DFT results

formula, symmetry, method, result
AlY3O6, Cmc21, Boltzmann equation in r²SCAN, fractional contribution of intermode tunnelling to κph at T = 300 K from the phonon Boltzmann equation in r2SCAN 8.48 %; mean relative spectral width of the phonon modes at 300 K from Boltzmann transport theory at the r²SCAN level 1.81 %; r2SCAN direction-averaged lattice thermal conductivity κL at 300 K 5.3 W/(m K)
SnZnCu2Te2S2, C2, Boltzmann equation in r²SCAN+rVV10, fractional contribution of intermode tunnelling to κph at T = 300 K from the phonon Boltzmann equation in r2SCAN 1.07 %; r2SCAN Boltzmann-transport lattice thermal conductivity anisotropy (highest/lowest direction) at 300 K 1.11; 300 K lattice thermal conductivity (LTC) in the lowest-κ direction from r2SCAN Boltzmann transport calculations 6.59 W/(m K); mean relative spectral width of the phonon modes at 300 K from Boltzmann transport theory at the r²SCAN level 1.66 %; isotropically averaged lattice contribution to the thermal conductivity at 300 K (vdW-corrected r2SCAN) 7.07 W/(m K)
PtLa2BaO5, P4/mbm, Boltzmann equation in r²SCAN, fractional contribution of intermode tunnelling to κph at T = 300 K from the phonon Boltzmann equation in r2SCAN 17.19 %; r2SCAN Boltzmann-transport lattice thermal conductivity anisotropy (highest/lowest direction) at 300 K 1.12; 300 K lattice thermal conductivity (LTC) in the lowest-κ direction from r2SCAN Boltzmann transport calculations 2.46 W/(m K); mean relative phonon linewidth at 300 K (r2SCAN) 3.1 %; BTE-calculated mean phonon thermal conductivity κph at 300 K using the r²SCAN functional 2.56 W/(m K)
hexagonal antiperovskite BiBa3N, -, Boltzmann equation in r²SCAN, fractional contribution of intermode tunnelling to κph at T = 300 K from the phonon Boltzmann equation in r2SCAN 9.49 %; r2SCAN Boltzmann-transport lattice thermal conductivity anisotropy (highest/lowest direction) at 300 K 3.32; 300 K lattice thermal conductivity (LTC) in the lowest-κ direction from r2SCAN Boltzmann transport calculations 0.72 W/(m K); mean relative spectral width of the phonon modes at 300 K from Boltzmann transport theory at the r²SCAN level 4.99 %; BTE-calculated mean phonon thermal conductivity κph at 300 K using the r²SCAN functional 1.28 W/(m K)
SiTe, Cmc21, Boltzmann equation in r²SCAN+D4, fractional contribution of intermode tunnelling to κph at T = 300 K from the phonon Boltzmann equation in r2SCAN 0.26 %; isotropically averaged lattice contribution to the thermal conductivity at 300 K (vdW-corrected r2SCAN) 9.5 W/(m K); mean relative spectral width of the phonon modes at 300 K from Boltzmann transport theory at the r²SCAN level 0.81 %; 300 K lattice thermal conductivity (LTC) in the lowest-κ direction from r2SCAN Boltzmann transport calculations 1.21 W/(m K); r2SCAN Boltzmann-transport lattice thermal conductivity anisotropy (highest/lowest direction) at 300 K 11.88
LuYO4, Cm, Boltzmann equation in r²SCAN, fractional contribution of intermode tunnelling to κph at T = 300 K from the phonon Boltzmann equation in r2SCAN 1.01 %; r2SCAN Boltzmann-transport lattice thermal conductivity anisotropy (highest/lowest direction) at 300 K 1.43; 300 K lattice thermal conductivity (LTC) in the lowest-κ direction from r2SCAN Boltzmann transport calculations 12.52 W/(m K); mean relative spectral width of the phonon modes at 300 K from Boltzmann transport theory at the r²SCAN level 1.21 %; r2SCAN direction-averaged lattice thermal conductivity κL at 300 K 15.7 W/(m K)
SnPt3K2Se6, P-3m1, Boltzmann equation in r²SCAN, fractional contribution of intermode tunnelling to κph at T = 300 K from the phonon Boltzmann equation in r2SCAN 5.55 %; r2SCAN Boltzmann-transport lattice thermal conductivity anisotropy (highest/lowest direction) at 300 K 5.51; 300 K lattice thermal conductivity (LTC) in the lowest-κ direction from r2SCAN Boltzmann transport calculations 0.43 W/(m K); mean relative phonon linewidth at 300 K (r2SCAN) 1.7 %; r2SCAN direction-averaged lattice thermal conductivity κL at 300 K 1.7 W/(m K)
Bi10Se3, R-3m, Boltzmann equation in r²SCAN+D4, fractional contribution of intermode tunnelling to κph at T = 300 K from the phonon Boltzmann equation in r2SCAN 11.64 %; average frequency-normalised phonon broadening at 300 K from r2SCAN including dispersion interactions 3.2 %
WO3, P21/c, Boltzmann equation in r²SCAN, fractional contribution of intermode tunnelling to κph at T = 300 K from the phonon Boltzmann equation in r2SCAN 6.38 %; ratio of the largest to the smallest principal lattice thermal conductivity at 300 K calculated with r2SCAN 1.82; r2SCAN phonon thermal conductivity κph in the direction of poorest heat conduction at 300 K 6.14 W/(m K); mean relative phonon linewidth at 300 K (r2SCAN) 1.7 %; BTE-calculated mean phonon thermal conductivity κph at 300 K using the r²SCAN functional 8.53 W/(m K)
Zn4CdSe5, I-4m2, Boltzmann equation in r²SCAN+rVV10, fractional contribution of intermode tunnelling to κph at T = 300 K from the phonon Boltzmann equation in r2SCAN 2.09 %; r2SCAN Boltzmann-transport lattice thermal conductivity anisotropy (highest/lowest direction) at 300 K 1.62; 300 K lattice thermal conductivity (LTC) in the lowest-κ direction from r2SCAN Boltzmann transport calculations 5.03 W/(m K); mean relative spectral width of the phonon modes at 300 K from Boltzmann transport theory at the r²SCAN level 1.47 %; BTE-calculated mean phonon thermal conductivity κph at 300 K using the r²SCAN functional 7.09 W/(m K)
Ba3Zn2P4, C2/m, Boltzmann equation in r²SCAN+rVV10, fractional contribution of intermode tunnelling to κph at T = 300 K from the phonon Boltzmann equation in r2SCAN 4.58 %; mean relative spectral width of the phonon modes at 300 K from Boltzmann transport theory at the r²SCAN level 2.54 %
tetragonal VLaO4, I41/amd, Boltzmann equation in r²SCAN, fractional contribution of intermode tunnelling to κph at T = 300 K from the phonon Boltzmann equation in r2SCAN 3.58 %; r2SCAN Boltzmann-transport lattice thermal conductivity anisotropy (highest/lowest direction) at 300 K 1.40; 300 K lattice thermal conductivity (LTC) in the lowest-κ direction from r2SCAN Boltzmann transport calculations 7.13 W/(m K); mean relative spectral width of the phonon modes at 300 K from Boltzmann transport theory at the r²SCAN level 1.84 %; r2SCAN direction-averaged lattice thermal conductivity κL at 300 K 8.07 W/(m K)